{"formula": "N–K pair (neutral atoms, isolated)", "case": "spin-polarized (unrestricted), lowest state found", "xc": "scalar-relativistic r2SCAN", "difference between the numbers of majority- and minority-spin electrons at 0.1 Å": 2, "difference between the numbers of majority- and minority-spin electrons at 0.125 Å": 2, "difference between the numbers of majority- and minority-spin electrons at 0.15 Å": 2, "difference between the numbers of majority- and minority-spin electrons at 0.2 Å": 2, "difference between the numbers of majority- and minority-spin electrons at 0.25 Å": 2, "difference between the numbers of majority- and minority-spin electrons at 0.3 Å": 2}
{"formula": "He–Se pair (neutral atoms, isolated)", "case": "spin-polarized (unrestricted), lowest state found", "xc": "scalar-relativistic LDA", "remark": "unlike r2SCAN's", "difference between the numbers of majority- and minority-spin electrons at 1.8 Å": 0.00}